[rev-vdW-DF2] Ru(0001) with hcp-site O at one-quarter-monolayer coverage in a (2×2) arrangement, band of the rock of CH3 bonded to C (mixed with the twist of CH2 bonded to C and Zn; the 3rd highest in wavenumber of 4 such; 3 modes per cell) at the reacting site after the step ZnEt2 → ZnEt* + Et*, 1.0 nm² supercell (remark: such values missed their lab check in r2SCAN+rVV10; the product may have lower forms): harmonic wavenumber (intensity-weighted mean) = 924 cm-1
[optB88-vdW//rev-vdW-DF2] reaction Cu(hfac)(vtms)* → Cu(CF3C(O)CC(CF3)O)(vtms)* + H* on Al-terminated θ-CuAl2(001) precovered with 13.7 H per nm², 1.83 nm² cell, hfac: hexafluoroacetylacetonate, vtms: vinyltrimethylsilane, SiC5H12 (remark: the same calculation in rev-vdW-DF2 missed its lab check on clean surfaces' barriers; the barrier may be far too high, as the path may not begin at the reactant's lowest pose; the surface itself rearranges; the layer rearranges into a higher form than its reference, and a lower one may exist; may include a further rebuilding of the surface): energy of the transition state relative to the gas-phase reactant = 0.03 eV
[ωB97M-V/SMD//B3LYP-D4] the aqueous oxidation of the Si-Si bond of Si(OSiH3)(SiH3)(OH)-SiH3 (a cluster model of silicon with oxygen) by peracetic acid, 3 further explicit waters, etchant at 1 mol/L, a second alternative to the lowest path found, one-step oxidation (remark: this method missed its lab check): Gibbs energy barrier at 25 °C (largest rise from the reactants or any minimum reached first) = 84.7 kJ/mol
[rev-vdW-DF2] the reaction Zr(MeCp)2* → Zr(MeCp)* + (MeCp)* on Al-terminated D023-ZrAl3(110): Zr-C distance in the transition state (breaking bond) = 3.26 Å, magnitude of the transition state's imaginary frequency (rigid slab) = 35 cm-1, net Bader charge on the adsorbate in the transition state = -0.23 e, zero-point correction to the forward barrier = 0.00 eV